[DFT (r2SCAN)] Si2ON2 (Cmc21), Na on Si's site (remark: this charge state isn't settled): distance from the Na atom to its nearest neighbour, O (charge +3) = 2.20 Å, displacement of the Na atom from the lattice site (charge +3) = 2.48 Å, distance from the Na atom to its nearest neighbour, O (charge +1) = 2.13 Å, displacement of the Na atom from the lattice site (charge +1) = 3.01 Å, distance from the Na atom to its nearest neighbour, O (charge -2) = 1.98 Å, displacement of the Na atom from the lattice site (charge -2) = 0.49 Å
[RPBE//rev-vdW-DF2] AlH3(N(CH3)3) adsorbed on Al/Ni-terminated NiAl(110) precovered with 4.3 CO per nm², 0.94 nm² cell (remark: the same calculation in rev-vdW-DF2 missed its lab check on clean surfaces): adsorption energy (negative if bound) = -0.84 eV, change in adsorption energy from the clean surface (positive if weaker) = 0.22 eV
[DLPNO-CCSD(T)/CBS//B3LYP-D4 plus ωB97M-V/SMD solvation] aqueous cleavage of the Si-N bond of Si(NH2)3-NH2 (a cluster model of silicon nitride) by HO2⁻ (keeping its O-O bond), 3 further explicit waters, etchant at 1 mol/L, associative path (remark: this method missed its lab check; ωB97M-V's Si-N barriers are far below those from measured etch rates): Gibbs energy barrier at 25 °C (largest rise from the reactants or any minimum reached first) = 52.2 kJ/mol, log10 of the Eyring rate per bond in s⁻¹ (25 °C, 1 mol/L of etchant) = 3.6
[B2GP-PLYP-D3(BJ)//ωB97X-D3(BJ)] gas-phase dissociative electron attachment e⁻ + MgHEt → MgH⁻ + C2H5 (remark: not checked against measurements): thermochemical threshold energy at 0 K = 1.64 eV
[transition-state theory on PBE0-D3(BJ)] gas-phase reaction SeH2 + NH3 → SeH(NH2) + H2 (remark: not checked against measurements; the barrier from the reactants' complex may be much higher): log10 of the rate per molecule in s⁻¹ under 100 Pa of the co-reactant (200 °C) = -28.7, log10 of the rate per molecule in s⁻¹ under 100 Pa of the co-reactant (300 °C) = -23.2, log10 of the rate per molecule in s⁻¹ under 100 Pa of the co-reactant (400 °C) = -19.3
[r2SCAN ΔSCF on r2SCAN+rVV10 geometries] hydroxyl-covered (0001) face of alpha-Al2O3 bearing 15.3 bridged OH groups per square nanometre, surface O atom (bonded to H and 2 Al, and to Hf of the adsorbate; donating 2 H bonds to O; level with the adsorbate-free surface's top heavy atom; one of 3 alike) beside intact adsorbed HfI4, coverage 0.73 per nm² (remark: its lab check passed, but had no case like this): core-level O 1s binding energy (from the vacuum level of the adsorbate-free surface, calibrated to one measured line) = 536.15 eV, core-level O 1s binding-energy shift (relative to the substrate's own line) = 1.91 eV, initial-state part of the O 1s shift (relative to the substrate's own line) = 1.74 eV, final-state (screening) part of the O 1s shift (relative to the substrate's own line) = 0.17 eV
[r2SCAN-D4/SMD//B3LYP-D4] aqueous etch step in which H2O cleaves the Si-Si bond of Si(SiH3)(SnH3)(OH)-SiH3 (cluster model of SiGeSn), 3 further explicit waters, in pure water, direct path with no adduct (remark: this method missed its lab check; the change with temperature is unreliable): log10 of the Eyring rate per bond in s⁻¹ (80 °C, in pure water) = -5.3, log10 of the Eyring rate per bond in s⁻¹ (160 °C, in pure water) = -3.6
[HSE06 on r2SCAN+rVV10 geometries] freestanding Hf0.5Zr0.5O2 membrane with (001) faces and 8 cation layers, derived from the polar oIII polymorph (Pca2_1), polar axis c, Hf and Zr in alternate planes, in-plane lattice relaxed, with areas as cut, bare, faces named by its polarization as cut (remark: not checked against measurements): energy of the crystal that it was cut from relative to the bulk monoclinic (P21/c) phase = 67.1 meV per cation